Compound & Space group & System & Functional & Remark & Result \\
\hline
TlO4Br & Pnma & Cd substituting for Tl, 1 in 4 & r2SCAN & doubtful & substitution energy 0.98 eV \\
Ru$_4$Rh$_5$ & I4/mmm, No. 139 & - & r²SCAN+rVV10 & doubtful: it includes the strain energy of another functional's geometry & formation energy 0.01 eV/atom \\
B33 HfPt & Cmcm & neutral Hf vacancy, 24-atom cell, Hf-rich & MACE-MPA-0 (machine-learned potential) & - & formation energy 3.20 eV \\
Ge$_2$Si & C2, No. 5 & - & r2SCAN & - & lattice constant a 8.300 Å; lattice constant b 8.239 Å; lattice constant c 7.012 Å \\